Simulation summary

| formula | space group | functional | result |
|---|---|---|---|
| rhombohedral NaTaN2 | No. 166 | r2SCAN meta-GGA | me* (∥ ab) 0.56 m₀; me* along c 1.1 m₀ |
| Sc2HfIr | Cmcm | r2SCAN meta-GGA | resistivity–mean free path product along the worst axis 45.2 ×10⁻¹⁶ Ω m² |
| Sr2GaMoO6 | P21/c | r2SCAN+U | average Bader charge of Sr 1.63 e; average Bader charge of Ga 2.04 e; average Bader charge of Mo 2.63 e; average Bader charge of O -1.32 e |
| hexagonal YFeCo3B | No. 191 | r2SCAN meta-GGA | Vzz(Fe) -5.66 ×10²¹ V/m²; η of the EFG at Fe 0.00; Vzz(Co) 3.34 ×10²¹ V/m²; η of the EFG at Co 0.19; unsigned quadrupole coupling constant (QCC) of Co 33.9 MHz; highest Co NQR frequency 7.24 MHz |